Computed values

A defect pair of F at an interstitial site and a Ge vacancy defect in zinc-blende SiGe (chemically ordered alloy, total spin moment of 0 μ_B in the +1 charge state and 1 μ_B in the 0 charge state) was studied in HISS (remark: the same atoms are lower as another defect; one charge is never the lowest (negative U); from an extrapolated curve; such barriers missed their lab check, and real ones can be far lower), where its classical barrier for hole capture at charge state 0 (configuration-coordinate diagram) equals 0.00 eV.
Within harmonic transition-state theory on RPBE//rev-vdW-DF2, the reaction Ni(acac)* → Ni* + acac* on Al/Ni-terminated NiAl(110) precovered with 12.8 Al per nm² (0.94 nm² cell, acac: acetylacetonate) (remark: an adsorbed state may be short-lived) is found to have a lg(k_fwd/s⁻¹) at 200 °C of 12.2, a lg(k_fwd/s⁻¹) at 300 °C of 12.3 and a lg(k_fwd/s⁻¹) at 400 °C of 12.4.
Nb3Be2 in P4/mbm, no. 127 (no grain boundaries, completely diffuse surface scattering, orientation average) was studied in r2SCAN + SOC + a Boltzmann size-effect model (remark: not checked against measurements; its bulk resistivity comes from a calculation that missed its lab check), where its 295 K resistivity of a 5 nm-thick film equals 52.6 μΩ·cm, its 295 K resistivity of a 10 nm-thick film equals 47.6 μΩ·cm, its 295 K resistivity of a 20 nm-thick film equals 45.2 μΩ·cm and its 295 K resistivity of a 50 nm-thick film equals 43.9 μΩ·cm.
the aqueous conversion of [TaOCl(OH)3(H2O)]⁻ (distorted octahedral, singlet) to [TaCl(OH)5]⁻ (octahedral, singlet) (balanced by liquid water) was studied in PBE0-D3(BJ)/SMD//B3LYP-D4 with no outer waters (remark: not checked against measurements), where its ΔG⦵ at 25 °C equals 0.6 kJ mol⁻¹.
Within RPBE//r2SCAN+rVV10, the reaction N-Hf(C5H5)(NMe2)2* + N2H4 → N-Hf(C5H5)(NMe2)(NHNH2)* + HNMe2 (co-reactant's ligand exchange; following N-H* + HfCp(NMe2)3 → N-Hf(C5H5)(NMe2)2* + HNMe2; the grafted Hf is bonded to one NH of the surface) on β-Si3N4 (0001) surface with NH2 and NH densities of 6.0 and 6.0 nm⁻², respectively (surface supercell of 1.50 nm²) (remark: r2SCAN+rVV10 missed its lab check on barriers) is found to have a forward reaction barrier from the adsorbed state of 1.20 eV, a ΔETS with reactants at infinite separation as reference of 1.32 eV, a backward barrier from the adsorbed products of 0.50 eV and a maximum uphill energy along the full pathway through desorption, from any state to any later one of 1.32 eV.
the gas-phase reaction HfCl3(StBu) → HfCl3 + StBu was studied in CCSD(T)//PBE0-D3(BJ) (remark: not checked against measurements), where its bond dissociation enthalpy (BDE) at 298 K equals 378.8 kJ mol⁻¹.
Within ωB97M-V//ωB97X-D3(BJ), the vapor-phase abstraction reaction between CuCl and CH3 that yields a free Cu atom and CH3Cl (remark: this method missed its lab check on activation energies) is found to have an enthalpy of the doublet transition state relative to the separated reactants at 298 K of 57.1 kJ mol⁻¹.
polar orthorhombic (Pca21) Hf0.5Zr0.5O2 with Al on 6.25% of the cation sites and Ta on 6.25% of the cation sites ((001) film at -2% biaxial strain, one quasi-random Hf14Zr14Al2Ta2O64 cell) was studied in DFT (PBEsol) (remark: not checked against measurements), where its a-axis length equals 5.138 Å, its lattice constant b equals 4.896 Å and its cell length c equals 5.100 Å.
Within rev-vdW-DF2, the detachment of the N,N'-dimethylacetamidinate ligand from Al(Me-amd)I* to form AlI* + Me-amd* on RhAl(110) with a mixed Al–Rh top layer (Me-amd: N,N'-dimethylacetamidinate) (remark: this method puts whole depositions too far uphill; a pose with a barely broken bond is lower) is found to have an energy of reaction with all species adsorbed separately of 0.56 eV.
Within r2SCAN+rVV10, a full inhibitor layer of tris(dimethylamino)(methyl)silane (bound by SiMe(NMe2)3 + H* → SiC5H15N2* + C2H7N) on OH-terminated amorphous HfO2 (6.7 OH nm⁻²) (1.19 nm² supercell, coverage of 1.7 molecules/nm²) (remark: one patch of a glass that a learned potential made; this layer may not form) is found to have a vacuum-aligned highest occupied level of the slab of -5.00 eV and a conduction-band edge of the slab with respect to the vacuum level of -0.86 eV.
Within ωB97M-V//ωB97X-D3(BJ), the reactant complex of the gas-phase reaction WCl5 + Si(OCH3)(OSiH3)3 → W(OSi(OSiH3)3)Cl4 + CH3Cl (doublet; second reactant: a molecular model of a methoxy group; surface modeled: silica) (remark: not checked against measurements; strong spin-orbit coupling is left out) is found to have a ΔH(298 K) relative to separated reactants of -80.1 kJ mol⁻¹.
dissociative electron attachment to gas-phase IrCl3 yielding IrCl2⁻ + Cl was studied in ωB97M-V//ωB97X-D3(BJ) (remark: not checked against measurements), where its 0 K thermochemical threshold energy equals -0.70 eV.